Calculated properties

compound	system	method	remark	total electron-impact ionization cross section at 50 eV [Å²]	total electron-impact ionization cross section at 70 eV [Å²]	total electron-impact ionization cross section at 100 eV [Å²]	total electron-impact ionization cross section at 200 eV [Å²]	total electron-impact ionization cross section at 500 eV [Å²]	total electron-impact ionization cross section at 1000 eV [Å²]
gaseous TaCl3(OEt)	name: trichloro(ethoxo)tantalum	binary-encounter-Bethe (BEB) theory on Hartree-Fock orbitals with an ωB97M-V threshold	not checked against measurements; Hartree-Fock's electronic state may differ from DFT's	18.0	19.3	18.9	15.1	8.86	5.38
gaseous Zr(OiPr)2	name: diisopropoxozirconium	binary-encounter-Bethe (BEB) theory on Hartree-Fock orbitals with an ωB97M-V threshold	not checked against measurements; Hartree-Fock's electronic state may differ from DFT's; a ground state's spin is unsure; spin-contaminated	22.7	24.0	23.4	18.7	11.0	6.72
gaseous HfCl(NMe2)	name: chloro(dimethylamido)hafnium	binary-encounter-Bethe (BEB) theory on Hartree-Fock orbitals with an ωB97M-V threshold	not checked against measurements; Hartree-Fock's electronic state may differ from DFT's; the spin-orbit correction may lower a closed shell slightly too much	15.3	15.8	15.1	11.7	6.78	4.09
gaseous Ni(NMe2)2	name: bis(dimethylamido)nickel	binary-encounter-Bethe (BEB) theory on Hartree-Fock orbitals with an ωB97M-V threshold	not checked against measurements; its ionization threshold is unsure; Hartree-Fock's electronic state may differ from DFT's; a ground state's spin is unsure	17.0	18.3	18.1	14.9	9.11	5.64
gaseous MoO2(acac)	name: (acetylacetonato)dioxomolybdenum	binary-encounter-Bethe (BEB) theory on Hartree-Fock orbitals with an ωB97M-V threshold	not checked against measurements; Hartree-Fock's electronic state may differ from DFT's	16.8	18.7	19.0	16.1	9.91	6.13
gaseous ScF	name: scandium monofluoride	binary-encounter-Bethe (BEB) theory on Hartree-Fock orbitals with an ωB97M-V threshold	not checked against measurements; its ionization threshold is unsure; Hartree-Fock's electronic state may differ from DFT's; spin-contaminated	5.07	5.18	5.02	4.11	2.53	1.57
gaseous Ni(CO)3(SMe2)	name: tricarbonyl(dimethyl sulfide)nickel	binary-encounter-Bethe (BEB) theory on Hartree-Fock orbitals with an ωB97M-V threshold	not checked against measurements; its ionization threshold is unsure; Hartree-Fock's electronic state may differ from DFT's	16.2	18.3	18.9	16.6	10.6	6.70
gaseous BiPh2	name: diphenylbismuth	binary-encounter-Bethe (BEB) theory on Hartree-Fock orbitals with an ωB97M-V threshold	not checked against measurements	28.3	29.5	28.4	22.1	12.8	7.71
gaseous TiCp(OMe)	name: (cyclopentadienyl)(methoxo)titanium	binary-encounter-Bethe (BEB) theory on Hartree-Fock orbitals with an ωB97M-V threshold	not checked against measurements; Hartree-Fock's electronic state may differ from DFT's	17.8	18.9	18.6	15.0	8.92	5.44
gaseous TiCl2(NH3)	name: amminedichlorotitanium	binary-encounter-Bethe (BEB) theory on Hartree-Fock orbitals with an ωB97M-V threshold	not checked against measurements; Hartree-Fock's electronic state may differ from DFT's	12.5	13.1	12.7	10.1	5.91	3.59
gaseous Ru(acac)2	name: bis(acetylacetonato)ruthenium	binary-encounter-Bethe (BEB) theory on Hartree-Fock orbitals with an ωB97M-V threshold	not checked against measurements; Hartree-Fock's electronic state may differ from DFT's	29.8	32.4	32.4	26.7	16.2	9.93
gaseous AlMe(NMe2)	name: (dimethylamido)(methyl)aluminium	binary-encounter-Bethe (BEB) theory on Hartree-Fock orbitals with an ωB97M-V threshold	not checked against measurements	13.7	14.2	13.6	10.5	6.05	3.64
gaseous V(OMe)2	name: dimethoxovanadium	binary-encounter-Bethe (BEB) theory on Hartree-Fock orbitals with an ωB97M-V threshold	not checked against measurements; Hartree-Fock's electronic state may differ from DFT's	11.1	12.1	12.2	10.2	6.29	3.89
gaseous Mo(iPrCp)H	name: hydrido(isopropylcyclopentadienyl)molybdenum	binary-encounter-Bethe (BEB) theory on Hartree-Fock orbitals with an ωB97M-V threshold	not checked against measurements; Hartree-Fock's electronic state may differ from DFT's; a ground state's spin is unsure	23.0	24.2	23.5	18.5	10.9	6.57
gaseous W(C2Me2)(CO)4	name: (2-butyne)tetracarbonyltungsten	binary-encounter-Bethe (BEB) theory on Hartree-Fock orbitals with an ωB97M-V threshold	not checked against measurements; Hartree-Fock's electronic state may differ from DFT's	22.3	24.2	24.1	19.9	12.1	7.42
gaseous Ag(MeCp)	name: (methylcyclopentadienyl)silver	binary-encounter-Bethe (BEB) theory on Hartree-Fock orbitals with an ωB97M-V threshold	not checked against measurements; Hartree-Fock's electronic state may differ from DFT's	19.0	19.9	19.3	15.5	9.21	5.62
gaseous InEt2	name: diethylindium	binary-encounter-Bethe (BEB) theory on Hartree-Fock orbitals with an ωB97M-V threshold	not checked against measurements	15.2	16.0	15.4	12.2	7.26	4.43
gaseous SiCl2(PMe3)	name: dichloro(trimethylphosphine)silicon	binary-encounter-Bethe (BEB) theory on Hartree-Fock orbitals with an ωB97M-V threshold	not checked against measurements	20.8	21.6	20.5	15.7	8.96	5.36
gaseous LaCp3	name: tris(cyclopentadienyl)lanthanum	binary-encounter-Bethe (BEB) theory on Hartree-Fock orbitals with an ωB97M-V threshold	not checked against measurements; its ionization threshold is unsure; Hartree-Fock's electronic state may differ from DFT's	35.8	37.7	36.4	28.6	16.7	10.1
gaseous In(allyl)	name: (allyl)indium	binary-encounter-Bethe (BEB) theory on Hartree-Fock orbitals with an ωB97M-V threshold	not checked against measurements; a structure keeps a stray imaginary mode	12.0	12.4	11.9	9.38	5.57	3.41
gaseous W(CO)(PH3)	name: carbonyl(phosphine)tungsten	binary-encounter-Bethe (BEB) theory on Hartree-Fock orbitals with an ωB97M-V threshold	not checked against measurements; Hartree-Fock's electronic state may differ from DFT's	14.0	14.3	13.6	10.6	6.15	3.71
gaseous NbO(NH2)2	name: diamidooxoniobium	binary-encounter-Bethe (BEB) theory on Hartree-Fock orbitals with an ωB97M-V threshold	not checked against measurements; Hartree-Fock's electronic state may differ from DFT's	10.0	10.8	10.7	8.82	5.33	3.27
gaseous AlH(OH2)	name: aquahydridoaluminium	binary-encounter-Bethe (BEB) theory on Hartree-Fock orbitals with an ωB97M-V threshold	not checked against measurements; a structure keeps a stray imaginary mode	7.38	7.13	6.49	4.76	2.67	1.59
gaseous AlH(OSiH3)	name: hydrido(siloxo)aluminium	binary-encounter-Bethe (BEB) theory on Hartree-Fock orbitals with an ωB97M-V threshold	not checked against measurements	8.65	8.85	8.38	6.40	3.66	2.19
gaseous Ru(iPrCp)2	name: bis(isopropylcyclopentadienyl)ruthenium	binary-encounter-Bethe (BEB) theory on Hartree-Fock orbitals with an ωB97M-V threshold	not checked against measurements; Hartree-Fock's electronic state may differ from DFT's	41.1	43.4	42.2	33.5	19.6	11.9
gaseous ZrCl2(OiPr)	name: dichloro(isopropoxo)zirconium	binary-encounter-Bethe (BEB) theory on Hartree-Fock orbitals with an ωB97M-V threshold	not checked against measurements; Hartree-Fock's electronic state may differ from DFT's	18.0	19.2	18.8	15.0	8.80	5.34
gaseous Ga(SiH3)2	name: bis(silyl)gallium	binary-encounter-Bethe (BEB) theory on Hartree-Fock orbitals with an ωB97M-V threshold	not checked against measurements	12.5	12.5	11.5	8.63	4.96	3.03
gaseous SiI3	name: triiodosilyl radical	binary-encounter-Bethe (BEB) theory on Hartree-Fock orbitals with an ωB97M-V threshold	not checked against measurements	18.5	18.1	16.4	11.8	6.42	3.77
gaseous ZrH2	name: zirconium dihydride	binary-encounter-Bethe (BEB) theory on Hartree-Fock orbitals with an ωB97M-V threshold	not checked against measurements; Hartree-Fock's electronic state may differ from DFT's	7.00	6.84	6.28	4.65	2.61	1.56
gaseous Fe(CO)2(NO)	name: dicarbonyl(nitrosyl)iron	binary-encounter-Bethe (BEB) theory on Hartree-Fock orbitals with an ωB97M-V threshold	not checked against measurements; its ionization threshold is unsure; Hartree-Fock's electronic state may differ from DFT's; spin-contaminated	8.70	9.95	10.4	9.32	6.08	3.86
gaseous AlCl2(AsH3)	name: (arsine)dichloroaluminium	binary-encounter-Bethe (BEB) theory on Hartree-Fock orbitals with an ωB97M-V threshold	not checked against measurements	14.1	14.3	13.4	9.97	5.57	3.30
gaseous HfCp(NMe2)2	name: (cyclopentadienyl)bis(dimethylamido)hafnium	binary-encounter-Bethe (BEB) theory on Hartree-Fock orbitals with an ωB97M-V threshold	not checked against measurements; Hartree-Fock's electronic state may differ from DFT's	29.7	31.3	30.3	24.0	14.0	8.49